Computed values

r2SCAN+rVV10 gives SiHMe3 adsorbed on Si0.5Ge0.5(100)-(2×1), with one H on each dimer atom (non-dissociative adsorption, θ = 0.82 nm⁻²) (remark: one random arrangement of the alloy) a minimum nonbonded Si(ads)···H(surf) distance of 3.08 Å.